First-principles data

## OH-terminated amorphous SiO2 (4.1 OH nm⁻²), etch step (*O)2SiF2 + H2O(g) + H2O(g) → (*O)SiF2(OH) + *OH + H2O(g) (H2O breaking the Si-O back bond, with a second H2O as the proton's relay; once the site has reacted with 1 HF), attack on the 1.61 Å bond of the Si with pre-reaction bonds to F (1.57, 1.58 Å) and O (1.60, 1.61 Å), in a cell of 1.45 nm²
transition-state theory on r2SCAN+rVV10 results
remark: this method missed its lab check on barriers; a higher saddle may lie on the way; one patch of a glass that a learned potential made; one site of one small amorphous model; the surface is metastable, as it has a lower form
log₁₀ of the surface reaction rate constant k (s⁻¹) from the adsorbed state at 25 °C: -3.0
log₁₀ of the surface reaction rate constant k (s⁻¹) from the adsorbed state at 250 °C: 2.8